Simulation summary

BaZrAsPO8 in Cm by PET-OMAD-S+D3(BJ) (machine-learned potential) → volume 15.0 Å³/atom
H₆RuSrZn in No. 160 by PET-OMat-S+D3(BJ) (machine-learned potential) → volume 10.6 Å³/atom